DFT results

| crystal | space group | system | theory | nearest-neighbour Pb–P distance, charge state +1 [Å] | off-centre displacement of the Pb atom at charge +1 [Å] | nearest-neighbour Pb–P distance, charge state -1 [Å] | off-centre displacement of the Pb atom at charge -1 [Å] |
|---|---|---|---|---|---|---|---|
| ordered Ga0.25Al0.75P | P-43m, No. 215 | Pb_{Al}, ordered alloy | DD-RSH-CAM | 2.55 | 0.00 | 2.71 | 0.20 |